[DFT-PBEsol] L12 Ni3Ge (space group #221), Pt dopant on a Ge site (Pt_Ge), 1 in every 8 substituted: ΔE_sub = 1.80 eV
[r2SCAN-L] beta-SeO2 (space group Pmc21), Cr substituting for Se (site 2 of 2), 1 in 8 (remark: doubtful: it includes the strain energy of another functional's geometry): ΔE_sub = -2.56 eV
[mBEEF] AgInSn2 (space group P4/mmm), Cd substituting for Ag, 1 in 9 (remark: doubtful: it includes the strain energy of another functional's geometry): ΔE_sub = 0.12 eV
[PET-MAD-S 1.6 (machine-learned potential)] Y4SbAsSe2 (space group #10), Ga dopant on an As site (Ga_As), 1 in every 4 substituted: ΔE_sub = 2.02 eV
[DFT-r2SCAN] Fe4IrCoSi2 (space group #115), Sn dopant on a Si site (Sn_Si), 1 in every 8 substituted (remark: doubtful: it includes the strain energy of another functional's geometry): ΔE_sub = 1.91 eV
[DFT-PBEsol] PtPb2 (space group I4/mcm), Ag substituting for Pb, 1 in 16: ΔE_sub = 0.36 eV
[WC] Cs2PtCl4 (space group #123), Ga dopant on a Pt site (Ga_Pt), 1 in every 4 substituted (remark: doubtful: it includes the strain energy of another functional's geometry): ΔE_sub = -0.39 eV
[DFT-r2SCAN] In4NPAs2 (space group #25), Si dopant on a P site (Si_P), 1 in every 4 substituted: ΔE_sub = 1.82 eV
[vdW-DF2] V2Te (space group P4/nmm), Se substituting for Te, 1 in 8: ΔE_sub = -0.94 eV
[DFT-HSE06] SrCaRu2O6 (space group #38), H dopant on an O site (H_O) (site 2 of 4), 1 in every 18 substituted: ΔE_sub = 2.40 eV
[r2SCAN+SOC] VNb2TaC4 (space group #166), Ge dopant on a C site (Ge_C) (next to 3 Nb and 3 Ta), 1 in every 16 substituted: ΔE_sub = 4.20 eV
[r2SCAN+rVV10] kesterite Cu2ZnGeS4 (space group I-4), Pt substituting for Zn, 1 in 5: ΔE_sub = 2.64 eV